DFT results

According to DFT-r2SCAN, Cr$_6$RuSi in Pm$\bar{3}$ has an EFG tensor eigenvalue V$_{zz}$ for Cr of -2.92 ×10²¹ V/m², an EFG asymmetry (Cr) of 0.19, a magnitude of the Cr quadrupole coupling constant of 10.6 MHz, a position of the highest-frequency peak in the chromium NQR spectrum of 5.33 MHz, an EFG tensor eigenvalue V$_{zz}$ for Ru of 5.54 ×10²¹ V/m² and an EFG asymmetry (Ru) of 0.00.